formula & space group & theory & remark & result \\
\hline
TiCu$_{2}$Ni$_{2}$ & I4/mmm & DFT-PBEsol & doubtful: the cell is unstable against strain in DFT & elastic constant C11 152.1 GPa; elastic constant C12 217.1 GPa; elastic constant C13 149.1 GPa; elastic constant C33 284.0 GPa; elastic constant C44 95.86 GPa \\
manganese disilicide & Fm$\bar{3}$m & MACE-MPA-0 (machine-learned potential) & - & elastic constant C11 13.34 GPa; elastic constant C12 126.4 GPa; elastic constant C44 -41.82 GPa \\
Rh$_{2}$AuGe & P4/mmm & PET-OMat-S (machine-learned potential) & - & elastic constant C11 300.7 GPa; elastic constant C12 76.61 GPa; elastic constant C13 163.7 GPa; elastic constant C33 218.5 GPa; elastic constant C44 79.55 GPa \\
Sc2CS & I-42d & DFT-PBEsol & doubtful: the cell is unstable against strain in DFT & elastic constant C11 248.7 GPa; elastic constant C12 77.34 GPa; elastic constant C13 52.91 GPa; elastic constant C33 68.19 GPa; elastic constant C44 14.58 GPa \\
LaNiBN & P4/nmm & PET-OMAD-S (machine-learned potential) & - & elastic constant C11 210.4 GPa; elastic constant C12 116.7 GPa; elastic constant C13 88.80 GPa; elastic constant C33 257.8 GPa; elastic constant C44 -53.95 GPa \\
PbGeAs$_{2}$ & I$\bar{4}$2d & DFT-PBEsol & doubtful: the cell is unstable against strain in DFT & elastic constant C11 103.1 GPa; elastic constant C12 58.66 GPa; elastic constant C13 35.42 GPa; elastic constant C33 33.05 GPa; elastic constant C44 10.62 GPa \\
ZnMgPtSb & F$\bar{4}$3m & PET-OMAD-S (machine-learned potential) & doubtful: the cell is unstable against strain in DFT & elastic constant C11 69.53 GPa; elastic constant C12 103.8 GPa; elastic constant C44 -0.52 GPa \\
NaAlS$_{2}$ & R$\bar{3}$m & PET-MAD-S 1.6 (machine-learned potential) & doubtful: the cell is unstable against strain in DFT & elastic constant C11 102.1 GPa; elastic constant C12 25.46 GPa; elastic constant C13 12.31 GPa; elastic constant C33 186.1 GPa; elastic constant C44 -26.49 GPa \\
Zn$_{2}$Sb & P6$_{3}$/mmc & DFT-PBEsol & doubtful: the cell is unstable against strain in DFT & elastic constant C11 39.21 GPa; elastic constant C12 122.7 GPa; elastic constant C13 47.01 GPa; elastic constant C33 85.83 GPa; elastic constant C44 8.36 GPa \\
CGeSi$_{4}$ & P3m1 & GFN1-xTB (tight binding) & - & elastic constant C11 67.34 GPa; elastic constant C12 138.6 GPa; elastic constant C13 54.47 GPa; elastic constant C33 202.2 GPa; elastic constant C44 31.37 GPa \\
TiZnRhGa & I$\bar{4}$m2 & DFT-PBEsol & doubtful: the cell is unstable against strain in DFT & elastic constant C11 257.0 GPa; elastic constant C12 73.93 GPa; elastic constant C13 163.3 GPa; elastic constant C33 188.2 GPa; elastic constant C44 83.03 GPa \\
Au$_{4}$Zn$_{3}$ & I4/mmm & PET-OMat-S (machine-learned potential) & - & elastic constant C11 90.32 GPa; elastic constant C12 94.51 GPa; elastic constant C13 101.2 GPa; elastic constant C33 154.2 GPa; elastic constant C44 20.29 GPa \\